Calculated properties

formula  system  functional  remark  result
Gd-doped tetragonal (P42/nmc) Hf₀.₅Zr₀.₅O₂ with Gd on 12.5% of cation sites and compensating vacancies on 3.12% of O sites  clamped to the polar phase's (111) plane at -2% biaxial strain, in its own lowest orientation, one quasi-random Hf14Zr14Gd4O62 cell  r2SCAN+rVV10  the tetragonal cell is distorted, and is tetragonal only on average; nearer to cubic than to tetragonal  effective coordination number of Gd 7.5; d_mean(Gd), bond length 2.342 Å; effective coordination number of Hf 6.8; d_mean(Hf), bond length 2.130 Å; effective coordination number of Zr 6.9; d_mean(Zr), bond length 2.159 Å
Gd-substituted polar orthorhombic ZrO₂ with Gd on 6.25% of cation sites and 1.56% of the O sites vacant to compensate it  (001) film at -3% biaxial strain, one quasi-random Zr30Gd2O63 cell  r2SCAN+rVV10  -  effective coordination number of Gd 7.0; d_mean(Gd), bond length 2.312 Å; effective coordination number of Zr 6.7; d_mean(Zr), bond length 2.121 Å; effective coordination number of O 3.4; d_mean(O), bond length 2.126 Å